First-principles data

compound; space group; system; functional; remark; result
tetragonal Au8PbGe3; P-4m2; -; DFT (PBEsol); -; "N(E) within ~0.4 eV of EF 0.397 states/eV per atom; maximum zone-centre vibrational frequency of the computational cell 216.4 cm^-1"
orthorhombic Mo3ReS8; Imm2; neutral Re on the Mo site (site 1 of 2), 24-site supercell; PBE+D3(BJ); doubtful; N(E) within ~0.4 eV of EF 0.365 states/eV per atom
rhombohedral antimony; -; substitutional Si, site fraction 1/32; DFT (PBE); doubtful; N(E) within ~0.4 eV of EF 0.198 states/eV per atom
trigonal ReMoWO9; P3m1; -; TPSS; -; N(E) within ~0.4 eV of EF 0.139 states/eV per atom
tetragonal Al2CoCu; P4/mmm; Mn substitutional on Al, with 6.25% manganese; DFT (PBEsol); -; "N(E) within ~0.4 eV of EF 0.440 states/eV per atom; electron spin polarization in an energy window around EF 1.90 %; total spin magnetic moment of the cell 6.316 Bohr magnetons; highest spin magnetic moment among all atomic sites 3.022 Bohr magnetons"
orthorhombic Mg3Cu3Ag2; C222; -; DFT-LDA; -; "N(E) within ~0.4 eV of EF 0.295 states/eV per atom; ΔH_mix relative to Mg3Cu5 (C222) and Mg3Ag5 (C222) 23.19 meV per atom"
orthorhombic TiRuSi; Pnma; Al substitutional on Si, with 25% aluminum; r2SCAN meta-GGA; doubtful: the average over energy may be far from the value at the Fermi level itself, and can even change the other way; N(E) within ~0.4 eV of EF 0.453 states/eV per atom
rhombohedral TiZrCN; R3m; neutral N on the C site, 28-site supercell; AM05; -; N(E) within ~0.4 eV of EF 0.313 states/eV per atom
face-centered cubic rhodium; -; -; DFT-LDA; -; N(E) within ~0.4 eV of EF 1.300 states/eV per atom
FeB-type titanium monosilicide; -; Ni substitutional on Ti, site fraction 1/16; DFT (PBE); -; N(E) within ~0.4 eV of EF 0.505 states/eV per atom
NiAs-type iron selenide; -; (11-20) surface plane, 5.7 Å slab; DFT-LDA; -; "N(E) within ~0.4 eV of EF 1.291 states/eV per atom; electron spin polarization in an energy window around EF -39.55 %; highest spin magnetic moment among all atomic sites 2.404 Bohr magnetons"
Ti2CN; R-3m; Zr substituting for Ti, 1 in 14; DFT (PBE); -; N(E) within ~0.4 eV of EF 0.323 states/eV per atom
triclinic HfZrN2; P-1; neutral missing N atom (next to 4 Hf and 2 Zr), 32-site supercell; rev-vdW-DF2; -; N(E) within ~0.4 eV of EF 0.323 states/eV per atom
antiperovskite La3AlC; -; Sn substitutional on Al, site fraction 1/8; r2SCAN meta-GGA; -; N(E) within ~0.4 eV of EF 0.599 states/eV per atom
hexagonal TaNb4N5; P-6m2; C substitutional on N (site 1 of 3), site fraction 1/20; DFT (PBEsol); -; N(E) within ~0.4 eV of EF 0.166 states/eV per atom
trigonal HfTi2N3; P-3m1; -; r2SCAN meta-GGA; -; N(E) within ~0.4 eV of EF 0.364 states/eV per atom
W4Te3S5; -; sheet; DFT (PBE); -; N(E) within ~0.4 eV of EF 0.229 states/eV per atom
orthorhombic NiCu2; Immm; -; r2SCAN meta-GGA; doubtful; N(E) within ~0.4 eV of EF 0.721 states/eV per atom
hexagonal TaNb3N4; P-6m2; -; rev-vdW-DF2; -; N(E) within ~0.4 eV of EF 0.109 states/eV per atom
B2 AlPd; -; Y substitutional on Al, site fraction 1/16; DFT (PBEsol); -; N(E) within ~0.4 eV of EF 0.314 states/eV per atom
orthorhombic Ti2GaAl; Pmmm; Cd substitutional on Al, with 25% cadmium; PW91; -; N(E) within ~0.4 eV of EF 0.840 states/eV per atom
B2 ruthenium aluminide; Pm-3m; neutral Ru on the Al site, 32-site supercell; DFT (PBE); -; N(E) within ~0.4 eV of EF 0.840 states/eV per atom
trigonal TaNbC; P3m1; neutral Nb on the Ta site, 27-site supercell; DFT (PBE); -; N(E) within ~0.4 eV of EF 0.379 states/eV per atom
trigonal Bi4TeSe; P-3m1; -; optB88-vdW; -; N(E) within ~0.4 eV of EF 0.456 states/eV per atom
hexagonal ruthenium(III) bromide; P63/mcm; at a (0001) biaxial strain of +1.2%; PW91; doubtful; N(E) within ~0.4 eV of EF 0.621 states/eV per atom
cubic ZrOs; Pm-3m; Co substitutional on Os, with 6.25% cobalt; DFT (PBE); -; "N(E) within ~0.4 eV of EF 0.267 states/eV per atom; electron spin polarization in an energy window around EF 14.60 %; total spin magnetic moment of the cell 1.635 Bohr magnetons; highest spin magnetic moment among all atomic sites 1.414 Bohr magnetons"
orthorhombic TaWN2; Pmm2; C substitutional on N (next to 6 Ta), site fraction 1/12; r2SCAN meta-GGA; -; N(E) within ~0.4 eV of EF 0.344 states/eV per atom
monoclinic Pt2S2SeTe; Pm; -; PBE+D3(BJ); -; N(E) within ~0.4 eV of EF 0.251 states/eV per atom
hexagonal TaMoSe4; P-6m2; W substitutional on Mo, doped at 1 in 4, biaxially strained by -0.75% in the (0001) plane; rev-vdW-DF2; -; N(E) within ~0.4 eV of EF 0.371 states/eV per atom
rock-salt TiN; Fm-3m; B substituting for N, 1 in 16; DFT (PBEsol); -; N(E) within ~0.4 eV of EF 0.392 states/eV per atom
hexagonal silicon carbide; P63/mmc; neutral missing Si atom, 36-site supercell; DFT (PBE); doubtful; N(E) within ~0.4 eV of EF 0.250 states/eV per atom
orthorhombic Ta5Ge3; Fmmm; -; DFT (PBEsol); -; N(E) within ~0.4 eV of EF 0.375 states/eV per atom